Calculated properties

According to PBEsol ΔSCF on r2SCAN+rVV10 geometries, a surface Ir atom (bonded to H and 9 Ir; level with the adsorbate-free surface's top heavy atom; one of 2 alike) beside reacted SiH3(NMe2) (split into C2H6NSi (on Ir) and 3 × H (on Ir)) on uncovered (111) face of iridium (at a coverage of 0.98/nm²) (remark: its lab check passed, but had no case like this; other products may be lower) has a BE(Ir 4f7/2) relative to the Fermi edge with single-line experimental calibration of 60.37 eV and a binding energy offset of the iridium 4f7/2 photoemission peak from the substrate's own peak of -0.44 eV.
According to PBEsol ΔSCF on r2SCAN+rVV10 geometries, a surface Ir atom (bonded to 5 O; 1.3 Å below the surface's top heavy atom; one of 6 alike) of pristine IrO₂ (110) facet (remark: its lab check passed, but had no case like this; the thin slab distorts; its calibration, in a metal, may not carry over) has a BE(Ir 4f7/2) relative to the Fermi edge with single-line experimental calibration of 61.24 eV.